Computed values

Se₆Sn₂Zr [R3̄] / r²SCAN+D3(BJ) / volume: 26 Å³/atom
GaNaP₂S₃Se₃ [P1] / HSE06+D3 / volume: 23 Å³/atom